Simulation summary

Cu3Sn (111) surface in Pm-3m, 11.0 Å thick layer | r2SCAN+SOC | vacuum work function 4.53 eV
Ni4S, (001) surface slab, approx. thickness 10 Å, Pd instead of the outermost Ni | r2SCAN meta-GGA | vacuum work function 4.47 eV
La2Sc, (110) surface slab, roughly 10 angstroms thick | HISS | density of electronic states g(E) within roughly 0.2 eV on either side of the Fermi level 1.159 states/eV per atom
ordered W0.5Mo0.5S1.5Se0.5, ultrathin sheet | GGA-PBEsol (remark: doubtful) | E_vac − E_VBM 5.88 eV
SnSbAs2 in R3m, Pb substituting for Sb, 1 in 7 | r2SCAN+rVV10+SOC | density of electronic states g(E) within roughly 0.4 eV on either side of the Fermi level 0.377 states/eV per atom
CNbTa (11-20) surface in P3m1, 6.2 Å thick layer | r2SCAN meta-GGA | vacuum work function 3.43 eV
CN2Nb2Ti (110) surface in I4/mmm, 8.7 Å thick layer | GGA-PBEsol | density of electronic states g(E) within roughly 0.2 eV on either side of the Fermi level 0.423 states/eV per atom
TaCr2 in Fd-3m, Ag substituting for Ta, 1 in 8 | GAM | density of electronic states g(E) within roughly 0.4 eV on either side of the Fermi level 0.918 states/eV per atom
V2Pd in Fd-3m, neutral H interstitial, 24-atom cell | HSE06 hybrid DFT | density of electronic states g(E) within roughly 0.4 eV on either side of the Fermi level 0.639 states/eV per atom
Mo3V, (010) surface slab, approximately 9 Å thick, {110} in cubic notation | r2SCAN meta-GGA (remark: doubtful) | density of electronic states g(E) within roughly 0.2 eV on either side of the Fermi level 0.736 states/eV per atom
Fe2Ni2PdPt (110) surface in P4/mmm, 5.6 Å thick layer | GGA-PBEsol (remark: doubtful) | electron spin polarization in an energy window around EF -51.77 %
ordered Ta0.8Nb0.2C (001) surface in I4/m, 4.4 Å thick layer | HSE06 hybrid DFT | computed Eg 0.00 eV